DFT results

At the PBEsol level, tetragonal BaMoSe4 in I4_1/a shows an electron effective mass of 1.12 electron masses. At the PBEsol level, tetragonal Ta2NbWCo12 in I4/mmm (-0.8% (001) biaxial strain) shows a strain normal to the (001) plane of 0.749 %. According to HSE06@PBE, an ultrathin sheet of ordered W0.5Mo0.5SSe (+1.5% in-plane biaxial strain) has a computed band gap of 2.0 eV. According to PBEsol, an ultrathin sheet of GeBi2Te4 (remark: doubtful) has an ionization energy of 5.2 eV. At the HSE06@PBE level, an ultrathin sheet of GaAsP2 (-0.75% uniaxial strain along the shortest lattice vector) (remark: doubtful) shows an electron affinity of 4.8 eV. According to PBE+D3(BJ), monoclinic ordered Hf0.5Ti0.5Cl4 in P2 has a lattice constant a of 6.062 Å, a lattice constant b of 7.342 Å, a lattice constant c of 6.233 Å, a density of 3.208 g/cm³, a mean distance to the nearest neighbour of 2.320 Å and a β of the conventional cell of 107.9 °. According to SevenNet-l3i5 (machine-learned potential), tetragonal Cs2AuBr4 in I4/mmm has an elastic constant C11 of 19.86 GPa, an elastic constant C12 of 7.60 GPa, an elastic constant C13 of 7.92 GPa, an elastic constant C33 of 20.30 GPa and an elastic constant C44 of 0.08 GPa. According to LDA, Ni2Cl3Br in C2/m (+3% biaxial strain in the (001) plane, other dimensions held) has a hole mass (harmonic mean over directions) of 1.178 m_e and a largest spin moment on one atom of 1.407 μB.